Pb7Se6Te (P-1, #2), neutral V_Se (site 2 of 3), 28-atom supercell, referenced to the pure elements by GGA-PBEsol -> formation enthalpy 2.2 eV
Al4Ru5Ta (P-1, #2), neutral V_Ru (next to 6 Al, 6 Ru and 2 Ta), 30-atom supercell, referenced to the pure elements by GGA-PBEsol -> formation enthalpy 2.0 eV
ZrAuCu4 (F-43m), neutral Au vacancy, 24-atom cell, from the pure elements by LDA (remark: doubtful: it includes the strain energy of another functional's geometry) -> formation enthalpy 3.0 eV
FeWV2 (Fm-3m, #225), neutral W_Fe, 32-atom supercell, referenced to the pure elements by r²SCAN -> formation enthalpy -0.1 eV
SnZn5Y6 (Immm, #71), neutral V_Y (next to 2 Sn, 6 Y and 6 Zn), 24-atom supercell, referenced to the pure elements by LDA (remark: doubtful: it includes the strain energy of another functional's geometry) -> formation enthalpy 2.6 eV
SnGe4SSe4 (Cm, #8), neutral V_Se (site 4 of 4), 30-atom supercell, referenced to the pure elements by SOGGA (remark: doubtful: it includes the strain energy of another functional's geometry) -> formation enthalpy 2.1 eV
Cd3Zn5Te8 (Pmm2), neutral Cd-on-Zn antisite (site 1 of 4), 32-atom cell, from the pure elements by r²SCAN -> formation enthalpy 0.0 eV
Cu3Mn3Se8 (R-3m, #166), neutral Mn_Cu (4-fold site), 28-atom supercell, referenced to the pure elements by BLYP (remark: doubtful: it includes the strain energy of another functional's geometry) -> formation enthalpy -0.3 eV
double perovskite InNaCs2Br6, neutral O_i, 30-atom supercell, referenced to the pure elements by MACE-MPA-0+D3(BJ) (machine-learned potential) -> formation enthalpy 0.2 eV
AlNb2Sb3 (P-4m2, #115), neutral Al_Sb (8-fold site), 24-atom supercell, referenced to the pure elements by OFR2 (remark: doubtful: it includes the strain energy of another functional's geometry) -> formation enthalpy 0.1 eV
Ge3PO4F3 (P1, #1), neutral V_O (site 2 of 4), 33-atom supercell, referenced to the pure elements by r²SCAN -> formation enthalpy 4.2 eV
Mo2NbHfN4 (P3m1, #156), neutral Nb_Hf, 32-atom supercell, referenced to the pure elements by r²SCAN+SOC (remark: doubtful: it includes the strain energy of another functional's geometry) -> formation enthalpy 0.7 eV
CuCaAs (P-6m2, #187), neutral V_Ca, 24-atom supercell, referenced to the pure elements by r²SCAN+D3(BJ) -> formation enthalpy 3.7 eV
InSc7 (Fm-3m, #225), neutral In_Sc (next to 2 In and 10 Sc), supercell size: 32 atoms, chemical potential limit: Sc-rich by r²SCAN -> formation enthalpy 0.3 eV
Mo2IrRh (Pmm2), neutral Rh vacancy, 32-atom cell, from the pure elements by LDA (remark: doubtful: it includes the strain energy of another functional's geometry) -> formation enthalpy 3.8 eV
NaSrCuF6 (P312), neutral Sr interstitial, 27-atom cell, from the pure elements by HSE (remark: doubtful: it includes the strain energy of another functional's geometry) -> formation enthalpy -8.9 eV
PbC2N2S2 (C2/c), neutral C vacancy, 28-atom cell, from the pure elements by r²SCAN -> formation enthalpy 1.8 eV
Ga7As3Sb4 (Cm, #8), neutral V_As (site 2 of 3), 42-atom supercell, referenced to the pure elements by r²SCAN+D3(BJ) (remark: doubtful: it includes the strain energy of another functional's geometry) -> formation enthalpy 3.1 eV
GaNi2Mg3 (Fd-3m, #227), neutral V_Ga, 24-atom supercell, referenced to the pure elements by r²SCAN -> formation enthalpy 2.8 eV
SnPt4 (C2/c, #15), neutral Pt_Sn, supercell size: 30 atoms, chemical potential limit: Pt-rich by r²SCAN -> formation enthalpy 0.5 eV
ZrCuScSe4 (Imma, #74), neutral V_Se (next to 1 Cu, 2 Sc and 1 Zr), 28-atom supercell, referenced to the pure elements by GGA-PBEsol (remark: doubtful) -> formation enthalpy 3.2 eV
Ti4AlSiC2 (P-6m2), neutral Ti vacancy (site 1 of 2), 32-atom cell, from the pure elements by HSE (remark: doubtful: it includes the strain energy of another functional's geometry) -> formation enthalpy 5.5 eV
Na3BS3 (C2/c, #15), neutral V_Na (site 1 of 2), 28-atom supercell, referenced to the pure elements by HSE (remark: doubtful: it includes the strain energy of another functional's geometry) -> formation enthalpy 3.3 eV
Ta2RuAl3 (P63/mmc), neutral Ta-on-Ru antisite, 36-atom cell, from the pure elements by GGA-PBEsol -> formation enthalpy 2.1 eV
La4Ca2As3N2 (I4/mmm, #139), neutral As_N, 33-atom supercell, referenced to the pure elements by r²SCAN -> formation enthalpy 2.7 eV
Cr3Mo4 (P6/mmm, #191), neutral V_Cr, supercell size: 28 atoms, chemical potential limit: Cr-rich by r²SCAN -> formation enthalpy 2.4 eV
SnCdAsSb (I212121, #24), neutral Sb_i, 32-atom supercell, referenced to the pure elements by HSE (remark: doubtful: it includes the strain energy of another functional's geometry) -> formation enthalpy 2.9 eV
InRh2P (Pmmn, #59), neutral Rh_In, 32-atom supercell, referenced to the pure elements by PET-OMAD-S (machine-learned potential) -> formation enthalpy 2.3 eV
SnSi4C (Cm, #8), neutral V_Sn (next to 4 Si), 36-atom supercell, referenced to the pure elements by optB88-vdW (remark: doubtful: it includes the strain energy of another functional's geometry) -> formation enthalpy 0.4 eV
Al2PtBa (Cmcm, #63), neutral Al_Pt, 32-atom supercell, referenced to the pure elements by MACE-MPA-0 (machine-learned potential) -> formation enthalpy 2.4 eV
HgCuAgGeSe4 (I-4, #82), neutral V_Se, 32-atom supercell, referenced to the pure elements by GGA-PBEsol -> formation enthalpy 1.6 eV
BiCuSrSe3 (P-1, #2), neutral Xe_i, 36-atom supercell, referenced to the pure elements by PET-OMAD-S (machine-learned potential) -> formation enthalpy 1.9 eV